Calculated properties

Crystal; Space group; Case; Method; Result
barium strontium copper germanide (BaSrCuGe); R3m; (11-20)-oriented surface, 10.8 Å film; DFT-HSE06; near-Fermi-level density of states (DOS, window half-width ≈ 0.2 eV) 0.411 states/eV per atom
intermetallic Ni4InSn6 (001) surface; I-42m; 4.7 Å film; DFT-PBEsol; electron work function 4.3 eV